First-principles data

With DFT-r2SCAN, we obtain for ZrAlGa₂ (space group P4/mmm) a formation energy of -0.5 eV/atom.
Calculations on InAl₂Sn (space group Fm3̄m) (cell parameters taken from InGa₂Sn) with DFT-r2SCAN yield a mean distance to the nearest neighbour of 3.092 Å and a mean distance from the Al site to its 8 nearest neighbours of 3.092 Å.